{"formula": "CaMgPd", "sg": "Pnma", "case": "(001) surface, 12.6 Å film", "xc": "hybrid DFT (HSE06)", "calculated band gap [eV]": 0.00}